Simulation summary

Sn6SbTe3Se2 in No. 12
functional: r²SCAN+rVV10
band center ε_5p − EF of occupied Sb states: -2.93 eV
occupation n_5s per Te atom: 1.8
band center ε_5s − EF of occupied Te states: -11.48 eV
occupation n_5p per Te atom: 4.3
band center ε_5p − EF of occupied Te states: -3.02 eV
occupation n_4p per Se atom: 4.5

Sb3Te2Se2 in No. 12
functional: r²SCAN+rVV10
band center ε_5p − EF of occupied Te states: -3.41 eV
occupation n_4p per Se atom: 4.4
band center ε_4p − EF of occupied Se states: -3.76 eV

CdTlSb in Pnma
functional: r²SCAN+rVV10
band center ε_5s − EF of occupied Sb states: -9.17 eV
occupation n_5p per Sb atom: 4.0
band center ε_5p − EF of occupied Sb states: -2.43 eV

Pu2SrRbI8 in No. 10
functional: r²SCAN+U
band center ε_5p − EF of occupied I states: -3.39 eV

Pu3Rb2Se6 in No. 12
functional: r²SCAN+rVV10
band center ε_4p − EF of occupied Se states: -2.40 eV

Pu2NaCs3Br9 in No. 164
functional: r²SCAN+U
band center ε_4p − EF of occupied Br states: -4.44 eV

Cu2EuCaSb2 in No. 164
functional: r2SCAN meta-GGA
band center ε_5s − EF of occupied Sb states: -10.09 eV
occupation n_5p per Sb atom: 4.3
band center ε_5p − EF of occupied Sb states: -3.10 eV

Bi2La6AsSe3 in No. 12
functional: r²SCAN+rVV10
band center ε_6p − EF of occupied Bi states: -2.24 eV
occupation n_4s per As atom: 1.5
band center ε_4s − EF of occupied As states: -10.57 eV
occupation n_4p per As atom: 3.8
band center ε_4p − EF of occupied As states: -2.63 eV
occupation n_4p per Se atom: 4.5

Bi5InCa2 in No. 65
functional: r²SCAN+rVV10
band center ε_6p − EF of occupied Bi states: -2.72 eV

Ag2TlTeBr8 in No. 10
functional: r²SCAN+rVV10
band center ε_5s − EF of occupied Te states: -11.86 eV
occupation n_5p per Te atom: 2.9
occupation n_4p per Br atom: 5.3
band center ε_4p − EF of occupied Br states: -2.70 eV

La4GePS2 in No. 10
functional: r²SCAN+rVV10
band center ε_4p − EF of occupied Ge states: -1.23 eV
occupation n_3p per P atom: 3.8
band center ε_3p − EF of occupied P states: -2.42 eV
occupation n_3p per S atom: 4.6
band center ε_3p − EF of occupied S states: -4.20 eV

Bi7La3 in No. 65
functional: r²SCAN+rVV10
band center ε_6p − EF of occupied Bi states: -2.69 eV